Simulation summary

orthorhombic Ca2 Rh2 Zn1 (Immm, No. 71) by HSE06 => softest optical mode frequency at q = 0 (negative if unstable) 103.8 1/cm
tetragonal EuC$_2$ (europium dicarbide) (I4/mmm, No. 139), +3% biaxial strain parallel to (001) by HSE06 => softest optical mode frequency at q = 0 (negative if unstable) 141.1 1/cm
β-GaSe (P63/mmc), -1.5% uniaxial strain along [1-100] by r²SCAN+D3(BJ) => softest optical mode frequency at q = 0 (negative if unstable) 17.40 1/cm
triclinic As4 S7 (P$\bar{1}$, No. 2) by r²SCAN+D3(BJ) => softest optical mode frequency at q = 0 (negative if unstable) -96.24 1/cm
tetragonal ordered AlAs$_{0.5}$Sb$_{0.5}$ (P$\bar{4}$m2, No. 115), -2.4% biaxial strain parallel to (001) by PET-OMAD-S (machine-learned potential) => softest optical mode frequency at q = 0 (negative if unstable) 73.51 1/cm, mean κ$_{lat}$ (T = 300 K) 35.41 W m⁻¹ K⁻¹, phonon thermal conductivity perpendicular to the c-axis at 300 K 35.92 W m⁻¹ K⁻¹, κ$_L$ along the c axis at 300 K 34.41 W m⁻¹ K⁻¹, direction-averaged lattice contribution to the thermal conductivity at 300 K with every element isotopically pure 35.98 W m⁻¹ K⁻¹
tetragonal MnGa$_2$Se$_4$ (manganese selenogallate) (I$\bar{4}$, No. 82), -3.6% biaxial strain parallel to (001) by LDA => softest optical mode frequency at q = 0 (negative if unstable) 70.92 1/cm
Al7Sb (P-6m2) by PBEsol => softest optical mode frequency at q = 0 (negative if unstable) 42.37 1/cm
trigonal Cd4 S1 Te5 Zn2 (P3m1, No. 156) by Stillinger-Weber (force field) => softest optical mode frequency at q = 0 (negative if unstable) 26.73 1/cm
rhombohedral Ge1 S3 Se3 Sn2 (R3, No. 146) by rVV10 => softest optical mode frequency at q = 0 (negative if unstable) 58.45 1/cm
BaCuSb (P-6m2) by LDA => softest optical mode frequency at q = 0 (negative if unstable) 91.49 1/cm
orthorhombic VIr, ε_[100] = -0.5%, uniaxial by SG4 => softest optical mode frequency at q = 0 (negative if unstable) 123.9 1/cm
tetragonal Al1 O2 S1 Y1 (P4mm, No. 99) by HISS => softest optical mode frequency at q = 0 (negative if unstable) 212.9 1/cm
orthorhombic Fe1 Ni4 (Immm, No. 71), +3% biaxial strain parallel to (100) by EAM (force field) => softest optical mode frequency at q = 0 (negative if unstable) 89.29 1/cm
orthorhombic Li2 Rb2 Se1 Te1 (Imma, No. 74), ε_[001] = -1%, uniaxial by r2SCAN => softest optical mode frequency at q = 0 (negative if unstable) 54.82 1/cm, average high-frequency dielectric constant 3.937, direction-averaged n(0) 1.984
orthorhombic Cd1 Cu4 O6 Zn1 (Pmm2, No. 25) by SevenNet-l3i5 (machine-learned potential) => softest optical mode frequency at q = 0 (negative if unstable) 63.26 1/cm
trigonal Bi1 Ge1 In1 S1 (P3m1, No. 156) by r²SCAN+D3(BJ) => softest optical mode frequency at q = 0 (negative if unstable) 41.87 1/cm
Sc3As2Bi (P-3m1) by HSE06 => softest optical mode frequency at q = 0 (negative if unstable) 90.38 1/cm
rhombohedral As1 Ga1 O3 (R3m, No. 160) by r²SCAN+D3(BJ)-ATM => softest optical mode frequency at q = 0 (negative if unstable) 218.1 1/cm, average high-frequency dielectric constant 3.840, direction-averaged n(0) 1.960, birefringence (n$_e$ − n$_o$) -0.059
rhombohedral Co1 H6 Lu1 (R$\bar{3}$m, No. 166) by r2SCAN => softest optical mode frequency at q = 0 (negative if unstable) 73.19 1/cm, average high-frequency dielectric constant 7.337, direction-averaged n(0) 2.709, birefringence (n$_e$ − n$_o$) 0.136
monoclinic ordered Si$_{0.5}$Ge$_{0.125}$Sn$_{0.375}$ (P2, No. 3) by GFN1-xTB (tight binding) => softest optical mode frequency at q = 0 (negative if unstable) 29.41 1/cm
tetragonal Br2 Li4 O1 (I4/mmm, No. 139) by r²SCAN+D3(BJ)-ATM => softest optical mode frequency at q = 0 (negative if unstable) 92.98 1/cm, average high-frequency dielectric constant 3.268, direction-averaged n(0) 1.808, birefringence (n$_e$ − n$_o$) 0.001
tetragonal Zn$_2$SiO$_4$ (zinc orthosilicate) (I$\bar{4}$2m, No. 121) by r2SCAN => softest optical mode frequency at q = 0 (negative if unstable) 144.1 1/cm, average high-frequency dielectric constant 3.033, direction-averaged n(0) 1.742, birefringence (n$_e$ − n$_o$) -0.011 [experiment: Zn2SiO4 (rhombohedral, R-3): size of the birefringence = 0.02; Zn2SiO4 (willemite): refractive index = 1.691 (natural mineral)]
orthorhombic Br2 Cs2 I2 Pt1 (Pmm2, No. 25) by PBEsol => softest optical mode frequency at q = 0 (negative if unstable) 44.98 1/cm, average high-frequency dielectric constant 3.232, direction-averaged n(0) 1.798
Ta7W (Cmmm) by PBEsol => softest optical mode frequency at q = 0 (negative if unstable) 101.9 1/cm
monoclinic Ba2 O5 Y2 (C2/m, No. 12) by r2SCAN => softest optical mode frequency at q = 0 (negative if unstable) 86.51 1/cm
orthorhombic Hf1 Mo1 Ta1 W1 (Pmmm, No. 47) by HSE06 => softest optical mode frequency at q = 0 (negative if unstable) 113.9 1/cm
orthorhombic ordered InAs$_{0.5}$Sb$_{0.5}$ (Pmn2$_1$, No. 31) by PBEsol => softest optical mode frequency at q = 0 (negative if unstable) 35.94 1/cm, mean κ$_{lat}$ (T = 300 K) 9.166 W m⁻¹ K⁻¹, direction-averaged lattice contribution to the thermal conductivity at 300 K with every element isotopically pure 9.187 W m⁻¹ K⁻¹
trigonal ordered AlP$_{0.5}$Sb$_{0.5}$ (P3m1, No. 156), ε_[11$\bar{2}$0] = -1.5%, uniaxial by PBEsol => softest optical mode frequency at q = 0 (negative if unstable) 60.05 1/cm, mean κ$_{lat}$ (T = 300 K) 25.73 W m⁻¹ K⁻¹, phonon thermal conductivity perpendicular to the c-axis at 300 K 29.20 W m⁻¹ K⁻¹, κ$_L$ along the c axis at 300 K 18.78 W m⁻¹ K⁻¹, direction-averaged lattice contribution to the thermal conductivity at 300 K with every element isotopically pure 26.11 W m⁻¹ K⁻¹
cubic Ba2 Mn1 O6 Te1 (Fm$\bar{3}$m, No. 225), +1.5% biaxial strain in (001), no Poisson relaxation by PBE0 (remark: not the ground state) => softest optical mode frequency at q = 0 (negative if unstable) 88.77 1/cm
tetragonal Cd4 Co1 (I4/m, No. 87), +2.25% biaxial strain in (001), no Poisson relaxation by r2SCAN (remark: doubtful) => softest optical mode frequency at q = 0 (negative if unstable) 15.73 1/cm
cubic Br3 P1 Sr3 (Pm$\bar{3}$m, No. 221) by r2SCAN => softest optical mode frequency at q = 0 (negative if unstable) 32.58 1/cm, average high-frequency dielectric constant 4.162, direction-averaged n(0) 2.040, birefringence (n$_e$ − n$_o$) 0.000
monoclinic Cd1 Cu2 Ge1 S1 Se3 (Cm, No. 8) by PBEsol => softest optical mode frequency at q = 0 (negative if unstable) 47.41 1/cm